DFT results

* TaIr<sub>2</sub>Al<sub>5</sub> in I4/mmm, in the TaCo<sub>2</sub>Al<sub>5</sub> lattice: HSE bulk modulus B 261 GPa
* In<sub>2</sub>MnZnF<sub>6</sub> in Fm-3m, -1% uniaxial strain parallel to [110]: GGA-PBEsol calculated energy gap 1.46 eV
* WSn<sub>2</sub>S<sub>4</sub>Se<sub>2</sub> in P-1, C2/m ordering: TM DOS near E<sub>F</sub> (about ±0.4 eV) 0.422 states/eV per atom
* CrV2MoN4 in P3m1, P3m1 order with 9% unlike pairs: r²SCAN lattice parameter along the a axis 2.755 Å, cell length c 10.71 Å, calculated density 7.218 g/cm^3, average nearest-neighbor distance 2.055 Å
* MnAs<sub>2</sub>O<sub>6</sub> in P-31m, in the MnSb<sub>2</sub>O<sub>6</sub> lattice: DFT-LDA net spin moment 0.55 Bohr magnetons per atom
* hexagonal gallium phosphide, under +1.5% shear between [1-100] and [0001]: GGA-PBEsol harmonic mean of the directional hole effective masses 0.257 m_e, elastic strain energy 0.595 meV atom⁻¹, σ<sub>shear</sub> 0.640 GPa [measured: unstrained GaP (F-43m): hole mass = 0.6 m_e (single value)]
* Ag4SnTe4 in I-42m: GGA-PBEsol formation energy per atom 0.01 eV/atom
* Cs2CrF2I4 in I4/mmm: GGA-PBEsol net spin moment 0.26 Bohr magnetons per atom